DFT results

| compound | symmetry | method | remark | energy of mixing from SrGa2O4 and BaGa2O4 in the Fd-3m structure [meV/atom] |
|---|---|---|---|---|
| BaSrGa4O8 | F-43m | r2SCAN+D4 | doubtful: the cell and its end members may not have kept one structure | 6.039 |